- C4H4ClN3 [P2_1/c]: r2SCAN+rVV10 m*_DOS (electrons) 11 m_0, electron effective density of states (Nc) at 300 K 8.6e+20 per cm³, ΔE to next CB 0.00 eV, effective mass of holes 11 m_0, m*_DOS,h 12 m_0, Nv at 300 K 1.1e+21 per cm³